Calculated properties

adsorbed InI3 on alpha-cristobalite SiO2(101), 4.9 single SiOH/nm² (coverage 0.61 per nm², intact) was studied in r²SCAN+rVV10, where its shortest In_ads–O_surf bond distance equals 2.26 Å, its O-H(surf)···I hydrogen bond length (shortest, H···I) equals 2.70 Å and its maximum adsorption-induced I–In bond length change equals 0.050 Å.